## Y2H2BrI3 in P3m1, neutral Y vacancy (site 1 of 2), 32-atom cell
rev-vdW-DF2 results
remark: doubtful: the moment doesn't fit the electron count, so bands are partly filled on this k-mesh
theoretical widest gap near the Fermi level: 2.625 eV
theoretical gap between filled and empty levels: 0.000 eV

## SrRuGa, (101)-oriented slab, about 8 Å thick, orientation given in the ordered crystal's axes, with aluminum in place of the outermost gallium
MS-PBEl results
theoretical band gap: 0.0 eV